Computed values

Task: estimate the DFT-PBEsol result for the band of the umbrella of CH3 bonded to N (2 modes per cell) at the reacting site after the step N-H* + Mo(NtBu)2(NMe2)2 → N-Mo(NtBu)2(NMe2)* + HNMe2 on β-Si3N4(0001) with 6.0 NH2 and 6.0 NH per nm² (1.5 nm² cell) (remark: not checked against measurements; the product may have lower forms).
Answer: surface-normal component of the infrared intensity per cell 0.1 km/mol

Q: What does DFT-PBEsol give for the band of the antisymmetric Hf-O stretch of O bonded to two Hf and Mo (mixed with the skeletal bend at Mo bonded to Cl and five O; skeletal bend at Hf bonded to seven O; one mode per cell) at the reacting site after the step O-H* + MoO2Cl2 → O-MoO2Cl* + HCl on (001) facet of monoclinic HfO2 hydroxylated to 7.6 bridging OH sites per nm² (1.1 nm² supercell) (remark: not checked against measurements; the product may have lower forms; less sure, as it couples to atoms that were held; rough, from few k-points)?
A: The in-plane IR intensity per cell (x + y) is 490 km/mol.

Task: estimate the DFT-PBEsol result for the band of the skeletal bend at C bonded to three C and N (mixed with the motion of the slab's own bonds; the lower in wavenumber of 2 such; 3 modes per cell) at the reacting site after the step Si-H* + Mo(NtBu)2(NMe2)2 → Si-Mo(NtBu)2(NMe2)* + HNMe2 on H-terminated Si(100)-(2×1) (one H per dimer atom) (1.2 nm² supercell) (remark: not checked against measurements; the product may have lower forms; rough, from few k-points).
Answer: in-plane IR intensity per cell (x + y) 4.3 km/mol

Task: estimate the DFT-PBEsol result for the band of the bend of OH bonded to Hf and Si (mixed with the Si-O stretch of OH bonded to Si; bend of OH bonded to Si; 2 modes per cell) at the reacting site before the step Hf-O-H* + Ti(OMe)4 → Hf-O-Ti(OMe)3* + MeOH (earlier: HfCl4 binds at O-H and loses Cl as HCl, then H2O replaces the grafted group's Cl with OH, releasing HCl (three times)) on α-cristobalite SiO2(101) with 4.9 single silanols per nm² (1.6 nm² cell) (remark: not checked against measurements).
Answer: surface-normal component of the infrared intensity per cell 210 km/mol

Task: estimate the DFT-PBEsol result for the band of the Ir-H stretch of IrH bonded to 9 Ir (one mode per cell) at the reacting site before the step Et* + H* → C2H6 (earlier: C2H6 dissociates at a bond to H) on Ir(111) (clean) (1.0 nm² supercell) (remark: not checked against measurements).
Answer: surface-normal component of the infrared intensity per cell 0.3 km/mol

Q: What does r²SCAN+rVV10 give for the band of the C-O stretch of CO bonded to W (the lower in wavenumber of 2 such; 2 modes per cell) at the reacting site after the step W(CO)6 → W(CO)5* + CO* on Ru(0001) (clean) (1.0 nm² supercell) (remark: not checked against measurements; the product may have lower forms)?
A: The surface-normal component of the infrared intensity per cell is 23 km/mol.

Task: estimate the r²SCAN+rVV10 result for the band of the wag of CH2 bonded to C and N (mixed with the umbrella of CH3 bonded to C; one mode per cell) at the reacting site after the step Ge-H* + Hf(NEtMe)4 → Ge-NEtMe* + HfH(NEtMe)3 on Ge(100)-(2×1), with one H on each dimer atom (1.3 nm² cell) (remark: not checked against measurements; the product may have lower forms).
Answer: surface-normal component of the infrared intensity per cell 1.4 km/mol

Task: estimate the rev-vdW-DF2 result for the band of the antisymmetric deformation of CH3 bonded to N (the higher in wavenumber of 2 such; 2 modes per cell) at the reacting site after the step SiMe3(NMe2) → SiMe3* + NMe2* on bare Ag(111) (1.2 nm² cell) (remark: not checked against measurements; the product may have lower forms).
Answer: surface-normal component of the infrared intensity per cell 2.8 km/mol

Q: What does rev-vdW-DF2 give for the band of the Mo-O stretch of O bonded to Mo and two Zr (one mode per cell) at the reacting site after the step MoO2Cl2 → MoO2Cl* + Cl* on bare monoclinic ZrO2 (-111) slab (1.3 nm² supercell) (remark: not checked against measurements; the product may have lower forms)?
A: The surface-normal component of the infrared intensity per cell is 38 km/mol.

Task: estimate the DFT-PBEsol result for the band of the symmetric Si-O stretch of O bonded to Ga and Si (mixed with the Ga-O stretch of O bonded to Ga and Si; one mode per cell) at the reacting site after the step O-H* + O-Si(SiCl3)Cl2* → (O)2Si(SiCl3)Cl* + HCl (earlier: Si2Cl6 binds at O-H and loses Cl as HCl; SiCl3 = trichlorosilyl) on amorphous InGaZnO4 surface carrying 6.9 × 10¹⁴ OH/cm² (1.2 nm² supercell) (remark: not checked against measurements; one small patch, and a learned potential made the glass; another conformer than in r2SCAN+rVV10; a dipole slope is far from the other methods'; the product may have lower forms; rough, from few k-points).
Answer: in-plane IR intensity per cell (x + y) 430 km/mol

Q: What does rev-vdW-DF2 give for the band of the skeletal bend at C bonded to three C and Ru (the higher in wavenumber of 2 such; one mode per cell) at the reacting site after the step Ru(dmbd)(CO)3 → Ru(dmbd)(CO)2* + CO (dmbd = 2,3-dimethylbutadiene) on hydroxylated (0001) surface of α-Al2O3 at a bridging OH coverage of 15.3 nm⁻² (1.4 nm² supercell) (remark: not checked against measurements; the product may have lower forms)?
A: The surface-normal component of the infrared intensity per cell is 0.1 km/mol.

Q: What does r²SCAN+rVV10 give for the band of the antisymmetric deformation of CH3 bonded to Mo and Si (the higher in wavenumber of 2 such; 2 modes per cell) at the reacting site before the step F* + SiMe3* → SiMe3F (earlier: SiMe3F dissociates at its bond to F) on Mo(110) (clean) (1.1 nm² supercell) (remark: not checked against measurements)?
A: The surface-normal component of the infrared intensity per cell is 0.3 km/mol.

Q: What does DFT-PBEsol give for the band of the C-H stretch of CH bonded to two C and Rh (the higher in wavenumber of 2 such; 4 modes per cell) at the reacting site after the step RuCp2 → Ru(C5H5)* + C5H5* on Rh(111) (clean) (1.0 nm² supercell) (remark: not checked against measurements; the product may have lower forms)?
A: The surface-normal component of the infrared intensity per cell is 1.8 km/mol.